First-principles data

r²SCAN gives SmNiGe (Pnma, No. 62) a perceptual lightness L* of 71, a CIELAB a* of 2, a b* of 1 and a C* (CIELAB color) of 2. r2SCAN+rVV10 predicts that Tl₃Sc₃USe₈ (R3̄m, No. 166) has an occupied U 5f band centre relative to the VBM of -0.70 eV, a 4p orbital population per Se atom (occupied states) of 4.6 and an occupied Se 4p band centre relative to the VBM of -2.68 eV. r²SCAN predicts that MnNiGa₂ (P4/mmm, No. 123) has a main component Vzz of the EFG tensor at Mn of 5.05 ×10²¹ V/m², an EFG asymmetry (Mn) of 0.00, an unsigned quadrupole coupling constant (QCC) of Mn of 40.3 MHz, a highest-frequency Mn NQR line of 12.1 MHz, a main component Vzz of the EFG tensor at Ni of 1.71 ×10²¹ V/m² and an EFG asymmetry (Ni) of 0.00. r²SCAN gives Sc₂Ni₄Zn₅ (Fmmm, No. 69) a DOS at the Fermi level of 0.59 per eV per atom. r²SCAN gives Sr₂CaAg₂Al₇ (R3̄m, No. 166) a modulus of rigidity (G) of 40.2 GPa, a Young modulus of 99.5 GPa, a Poisson ratio of 0.24, a density ρ of 4.01 g cm⁻³, a bulk modulus (K) of 62.7 GPa and a universal anisotropy index A^U of 0.04. r²SCAN gives Gd₃Sn₇ (Cmmm, No. 65) an unscreened free-electron (Drude) plasma energy of 3.64 eV, a lowest unscreened intraband plasma energy over electric-field directions of 2.42 eV, a lowest volume plasmon energy Ep of 14.52 eV, a plasmonic quality factor −ε1/ε2 at 633 nm of 0.25, a solar absorptance αs (opaque) of 34 % and a daylight transmittance of a 10 nm film of 18 %. r²SCAN predicts that Ca₃Cu₄Sb₄ (P3̄m1, No. 164) has a perceptual lightness L* of 73, a CIELAB a* of -5, a b* of 5 and a C* (CIELAB color) of 7. r²SCAN gives Ba₃Au₂Sn₄ (C2/m, No. 12) an ε2^inter(0.5 eV) of 30, an ε2^inter(0.75 eV) of 25, an ε2^inter(1 eV) of 18, an ε2^inter(1.25 eV) of 18, an ε2^inter(1.5 eV) of 18 and an ε2^inter(2 eV) of 13.